| Crystal | Symmetry | Case | Functional | Result | experiment |
|---|---|---|---|---|---|
| Ag2Cd | No. 63 | without spin polarization | r2SCAN | crystal density 10.00 g/cc; E_coh 2.33 eV/atom; density of states at the Fermi level 0.27 per eV per atom | - |
| Mn4Zn3Ga | No. 229 | - | r2SCAN | crystal density 7.02 g/cc; energy relative to competing phases 16 meV per atom; E_coh 2.65 eV/atom; density of states at the Fermi level 0.53 per eV per atom | - |
| BaSr3Bi2Fe2O12 | P1 | - | r2SCAN+U | crystal density 6.90 g/cc; energy relative to competing phases 9 meV per atom | - |
| GaS2 | No. 14 | - | r2SCAN+rVV10 | crystal density 3.17 g/cc; energy relative to competing phases 47 meV per atom; E_coh 3.69 eV/atom | - |
| Mg2Al2O5 | No. 12 | - | r2SCAN | crystal density 3.59 g/cc; energy relative to competing phases 33 meV per atom; E_coh 5.92 eV/atom | - |
| Mg2Be2ON2 | R-3m | - | r2SCAN | crystal density 3.26 g/cc; energy relative to competing phases 3 meV per atom; E_coh 5.06 eV/atom | - |
| NbSeO4 | No. 2 | - | r2SCAN+rVV10 | crystal density 4.37 g/cc; energy relative to competing phases 55 meV per atom; E_coh 5.42 eV/atom | - |
| AuHfTiO5 | No. 60 | - | r2SCAN+U | crystal density 8.24 g/cc; energy relative to competing phases 44 meV per atom | - |
| Ti2MoFe6 | No. 194 | - | r2SCAN | crystal density 7.40 g/cc; energy relative to competing phases 75 meV per atom; E_coh 4.85 eV/atom; density of states at the Fermi level 0.65 per eV per atom | - |
| Mn2AlO2F3 | No. 115 | - | r2SCAN+U | crystal density 4.17 g/cc; energy relative to competing phases 193 meV per atom | - |
| Nb5Co4Ge | No. 8 | - | r2SCAN | crystal density 8.82 g/cc; energy relative to competing phases 54 meV per atom; E_coh 5.68 eV/atom; density of states at the Fermi level 0.75 per eV per atom | - |
| CuGeO3 | No. 9 | - | r2SCAN+U | crystal density 6.44 g/cc; energy relative to competing phases 125 meV per atom | CuGeO3 (Pmma): density 5.1 g/cm³ (300 K) |